Calculated properties

Within HSE06@PBE, a two-dimensional (2D) nanosheet of HfZrSiGeTe8 (uniaxial Δa/a_0 = +2%, with a the shortest lattice vector) is found to have an ionization energy of 5.11 eV.